formula & symmetry & method & calculated whole band gap of the insulating spin [eV] \\
\hline
ThMn4Cu3O12 & Im-3 & r2SCAN+U & 2.17 \\
Cr4CuO12 & C2 & r2SCAN+U & 1.89 \\
SnScNi2O6 & R3 & r2SCAN+U & 3.79 \\
SrFe3Cl12 & R3c & r2SCAN+U+rVV10 & 2.87 \\
InNi3Rb2F12 & R-3m & r2SCAN+U & 4.54 \\
Co3O2F4 & P-1 & r2SCAN+U & 1.23 \\
MnAgTlBr5 & C2/c & r2SCAN+U+rVV10 & 3.34 \\
U2PdRbS4 & Cmcm & DFT (r2SCAN) & 0.82 \\
BiCaSr2O6 & P21/c & DFT (r2SCAN) & 3.15 \\
Ni3Cr2SbP6O24 & R3 & r2SCAN+U & 3.18 \\
U3RbCs4O12 & Im-3m & DFT (r2SCAN) & 2.34 \\
Am4O4S3 & Amm2 & DFT (r2SCAN) & 2.56 \\